* α-gallium mononitride, substitutional iron on the gallium site paired with substitutional tin on the gallium site, net magnetization 5 μB (q = +1), 4 μB (q = 0), metastable geometry for q = 0: HISS (remark: such values missed their lab check) 0 K emission peak width (FWHM) for capture of a CBM electron by the +1 charge state 0.49 eV, 0 K emission peak width (FWHM) for capture of a VBM hole by the 0 charge state 0.50 eV
* m-hafnium dioxide, substitutional yttrium on the hafnium site paired with interstitial hydrogen, total magnetization (μB): 0 for q = 0, 1 for q = -1: DD-r2SCAN (remark: one charge is never the lowest (negative U); the host also self-traps holes; such values missed their lab check) 0 K emission peak width (FWHM) for capture of a VBM hole by the -1 charge state 0.55 eV
* wurtzite aluminium nitride (P6₃mc), substitutional silver on the aluminum site, total magnetization (μB): 2 for q = 0, 1 for q = -1: DFT (r2SCAN) (remark: such values missed their lab check) 0 K emission peak width (FWHM) for capture of a CBM electron by the 0 charge state 0.45 eV, 0 K emission peak width (FWHM) for capture of a VBM hole by the -1 charge state 0.43 eV
* monoclinic zirconium oxide (P2₁/c), substitutional technetium on the zirconium site, total magnetization (μB): 3 for q = 0, 2 for q = -1: DD-r2SCAN (remark: the host also self-traps holes; such values missed their lab check) 0 K emission peak width (FWHM) for capture of a VBM hole by the -1 charge state 0.56 eV